When the reaction Rh(EtCp)(cod)* + O* → Rh(cyclo[C(CHCH3)CHCHCHCH])(cod)* + OH* on Rh(111) (cod: 1,5-cyclooctadiene) is calculated with rev-vdW-DF2 (remark: this method missed its lab check; the barrier may be too low, as DFT didn't follow the whole path), the activation energy relative to the separately adsorbed reactants is 0.97 eV.